Within DFT-HSE06, Mn1 Ni2 Re5 Si8 Y4 (I-42m) (remark: doubtful: the cell isn't fully relaxed) is found to have a density of electronic states g(E) within roughly 0.4 eV on either side of the Fermi level of 0.428 states/eV per atom, a near-E_F spin polarization of -1.72 %, a largest atomic spin magnetic moment of 3.797 μ_B and an enthalpy of mixing ΔH_mix from the P-4m2 end members Y2Mn3NiSi4 and Y2Re3NiSi4 of -8.797 meV per atom.